Computed values

[RPBE ΔSCF on r2SCAN+rVV10 geometries] bare Mo(110), surface Mo atom (bonded to 10 Mo, and to N of the adsorbate; 0.1 Å above the adsorbate-free surface's top heavy atom; one of 3 alike) beside adsorbed atomic N, coverage 0.89 per nm²: binding energy of the Mo 3d5/2 photoemission line (zero at the Fermi level, calibrated using one measured line) = 227.92 eV, Mo 3d5/2 relative binding energy (substrate line set to zero) = 0.02 eV